According to a collision-limit estimate on r2SCAN-D4//PBE0-D3(BJ), the gas-phase reaction MnCp(CO)2(PMe3) → MnCp(CO)2 + PMe3 (remark: not checked against measurements; a ground state's spin is unsure) has a log₁₀ of the upper-bound high-pressure-limit rate coefficient in s⁻¹ at 200 °C of -4.2, a log₁₀ of the upper-bound high-pressure-limit rate coefficient in s⁻¹ at 300 °C of 0.1 and a log₁₀ of the upper-bound high-pressure-limit rate coefficient in s⁻¹ at 400 °C of 3.1.
According to a collision-limit estimate on r2SCAN-D4//PBE0-D3(BJ), the gas-phase reaction Ti(C5Me5)Cl3 → Ti(C5Me5)Cl2 + Cl (remark: not checked against measurements) has a log₁₀ of the upper-bound high-pressure-limit rate coefficient in s⁻¹ at 200 °C of -25.9, a log₁₀ of the upper-bound high-pressure-limit rate coefficient in s⁻¹ at 300 °C of -18.4 and a log₁₀ of the upper-bound high-pressure-limit rate coefficient in s⁻¹ at 400 °C of -13.1.
At the a collision-limit estimate on ωB97M-V//PBE0-D3(BJ) level, the gas-phase reaction ZnMe(dmp) → ZnMe + dmp (dmp: 3-dimethylaminopropyl) (remark: not checked against measurements) shows a log₁₀ of the upper-bound high-pressure-limit rate coefficient in s⁻¹ at 200 °C of -16.3, a log₁₀ of the upper-bound high-pressure-limit rate coefficient in s⁻¹ at 300 °C of -10.0 and a log₁₀ of the upper-bound high-pressure-limit rate coefficient in s⁻¹ at 400 °C of -5.6.
According to a collision-limit estimate on PBE0-D3(BJ), the gas-phase reaction InCl2(OCH2CF3) → InCl2 + OCH2CF3 (remark: not checked against measurements) has a log₁₀ of the upper-bound high-pressure-limit rate coefficient in s⁻¹ at 200 °C of -11.3, a log₁₀ of the upper-bound high-pressure-limit rate coefficient in s⁻¹ at 300 °C of -5.8 and a log₁₀ of the upper-bound high-pressure-limit rate coefficient in s⁻¹ at 400 °C of -1.9.